Simulation summary

Q: What does hybrid DFT (HSE06) give for Ir2SbAsS2 (P2_1)?
A: The computed smallest direct gap is 2.51 eV and the computed band gap in the presence of spin-orbit coupling is 1.73 eV.

Q: What does hybrid DFT (HSE06) give for LuSiO2N (C2/c)?
A: The computed smallest direct gap is 5.58 eV.

Q: What does hybrid DFT (HSE06) give for BaTb2Se4 (Pnma) (remark: 4f levels left out)?
A: The computed smallest direct gap is 2.14 eV and the computed band gap in the presence of spin-orbit coupling is 2.04 eV.

Task: estimate the hybrid DFT (HSE06) result for Sr4Sb2S (I-42d).
Answer: computed smallest direct gap 1.65 eV and computed band gap in the presence of spin-orbit coupling 1.48 eV

Q: What does hybrid DFT (HSE06) give for BeSi4O9 (C2)?
A: The computed smallest direct gap is 7.75 eV, the mass per unit volume is 2.59 g cm⁻³ and the energy relative to competing phases is 23 meV per atom.

Task: estimate the hybrid DFT (HSE06) result for strontium sulphate (Cmcm).
Answer: computed smallest direct gap 7.99 eV, mass per unit volume 3.45 g cm⁻³ and energy relative to competing phases -305 meV per atom
When SrSO4 (Pnma) is measured, the density is 3.96 g/cm³ (288 to 298 K).

Task: estimate the PBE0 result for γ-C2S (Pnma).
Answer: computed smallest direct gap 6.81 eV, mass per unit volume 2.97 g cm⁻³ and energy relative to competing phases -35 meV per atom
When Ca2SiO4 (Pnma) is measured, the density is 2.97 g/cm³ (γ, 298 K).

Task: estimate the hybrid DFT (HSE06) result for Ba4CuAsS3 (P6_3/mmc).
Answer: computed smallest direct gap 1.71 eV and computed band gap in the presence of spin-orbit coupling 0.99 eV

Q: What does hybrid DFT (HSE06) give for Ac4Be3O9 (R3)?
A: The computed smallest direct gap is 5.43 eV and the computed band gap in the presence of spin-orbit coupling is 5.29 eV.

Q: What does hybrid DFT (HSE06) give for Pr2TeF4 (R-3m) (remark: 4f levels left out)?
A: The computed smallest direct gap is 3.29 eV.

Task: estimate the hybrid DFT (HSE06) result for Cu2ReCl6 (P321).
Answer: computed smallest direct gap 2.42 eV and computed band gap in the presence of spin-orbit coupling 2.20 eV

Q: What does HSE06+D3 give for W3SeS5 (C2/m)?
A: The computed smallest direct gap is 1.73 eV, the computed band gap in the presence of spin-orbit coupling is 1.16 eV, the mass per unit volume is 8.51 g cm⁻³ and the energy relative to competing phases is 1 meV per atom.

Q: What does hybrid DFT (HSE06) give for PdO2 (P-3m1)?
A: The computed smallest direct gap is 2.83 eV and the computed band gap in the presence of spin-orbit coupling is 2.44 eV.

Q: What does hybrid DFT (HSE06) give for Sr2ZrTiN4 (P4mm)?
A: The computed smallest direct gap is 2.01 eV and the computed band gap in the presence of spin-orbit coupling is 1.97 eV.

Task: estimate the hybrid DFT (HSE06) result for BiAlS3 (Ama2).
Answer: computed smallest direct gap 2.93 eV and computed band gap in the presence of spin-orbit coupling 2.03 eV

Task: estimate the hybrid DFT (HSE06) result for schmitterite (uranyl tellurite) (Pbcm).
Answer: computed smallest direct gap 3.88 eV

Task: estimate the hybrid DFT (HSE06) result for TlSrPb2SnV3O12 (P-1).
Answer: computed smallest direct gap 3.58 eV, mass per unit volume 5.53 g cm⁻³ and energy relative to competing phases 33 meV per atom

Q: What does hybrid DFT (HSE06) give for Ac2Si2S7 (P2_1/c)?
A: The computed smallest direct gap is 3.52 eV and the computed band gap in the presence of spin-orbit coupling is 3.50 eV.

Task: estimate the hybrid DFT (HSE06) result for SiTeO4 (P21/m).
Answer: computed smallest direct gap 5.78 eV and computed band gap in the presence of spin-orbit coupling 5.26 eV

Q: What does r2SCAN+U give for MnGeTeO6 (P312)?
A: The computed smallest direct gap is 2.33 eV.

Q: What does hybrid DFT (HSE06) give for Sr2RuMoO8 (I-4)?
A: The computed smallest direct gap is 2.54 eV.

Q: What does hybrid DFT (HSE06) give for NaGdSi2N4 (I-4)?
A: The computed smallest direct gap is 4.98 eV.

Task: estimate the hybrid DFT (HSE06) result for CsBa2BiI2 (P-3m1).
Answer: computed smallest direct gap 1.65 eV and computed band gap in the presence of spin-orbit coupling 1.15 eV

Task: estimate the hybrid DFT (HSE06) result for Cs6K3Al3H4F14 (Immm).
Answer: computed smallest direct gap 5.21 eV and computed band gap in the presence of spin-orbit coupling 5.20 eV

Task: estimate the r2SCANh result for La8PdTa6MoO32 (P1).
Answer: computed smallest direct gap 1.83 eV, computed band gap in the presence of spin-orbit coupling 1.81 eV, mass per unit volume 7.46 g cm⁻³ and energy relative to competing phases 30 meV per atom

Q: What does hybrid DFT (HSE06) give for TlAgCd2Se4 (I-4)?
A: The computed smallest direct gap is 0.57 eV and the computed band gap in the presence of spin-orbit coupling is 0.46 eV.

Task: estimate the hybrid DFT (HSE06) result for Cs10LaIr9O30 (R-3m).
Answer: computed smallest direct gap 1.08 eV

Task: estimate the hybrid DFT (HSE06) result for NaCaAlH2F4 (P321).
Answer: computed smallest direct gap 5.08 eV

Task: estimate the DFT (r2SCAN) result for K2MgSn (P2_1/m) (no spin).
Answer: computed smallest direct gap 0.31 eV

Task: estimate the hybrid DFT (HSE06) result for diopside (calcium magnesium disilicate) (C2/c).
Answer: computed smallest direct gap 7.08 eV

Task: estimate the hybrid DFT (HSE06) result for Pd3TeO6 (Ia-3).
Answer: computed smallest direct gap 0.58 eV

Task: estimate the hybrid DFT (HSE06) result for Yb2Si5N8 (Pmn2_1).
Answer: computed smallest direct gap 2.45 eV and computed band gap in the presence of spin-orbit coupling 1.89 eV